Simulation summary

Compound & Symmetry & Case & Functional & Result \\
\hline
PtLiF$_{6}$ & R$\bar{3}$ & biaxially strained by -0.75% in the (0001) plane & PET-OMat-S (machine-learned potential) & ΔE vs. the undeformed cell 0.185 meV atom⁻¹; average in-plane stress (σ$_{xx}$ + σ$_{yy}$)/2 (tensile > 0) -0.265 GPa \\
Au2AgSn & P-6m2 & - & DFT-r2SCAN & average volume per atom 21.8 A^3/atom \\